How well do first-principles methods describe SrAg2SiS4 (I-42m)?

### Band gap
| source | value | notes |
|---|---|---|
| DD-RSH-CAM with spin-orbit coupling | 2.27 eV | calculated |
| DD-r2SCANH with spin-orbit coupling | 2.23 eV | calculated |
| TASK | 2.02 eV | calculated |
| r2SCAN | 1.16 eV | calculated |
| HSE06 | 1.74 eV | calculated |
| an optimally tuned hybrid with spin-orbit coupling | 2.24 eV | calculated |
| G0W0 with spin-orbit coupling | 1.91 eV | calculated |
| r2SCAN+rVV10 | 1.13 eV | calculated |
| PBE | 0.66 eV | calculated |
| measured | 2.08 eV | tetragonal |

### Density
| source | value | notes |
|---|---|---|
| HSE06 | 4.3 g/cm³ | calculated |
| r2SCAN+rVV10 | 4.43 g/cm³ | calculated |
| PBE | 4.26 g/cm³ | calculated |
| r2SCAN | 4.35 g/cm³ | calculated |
| measured | 4.379 g/cm³ | tetragonal, X-ray density |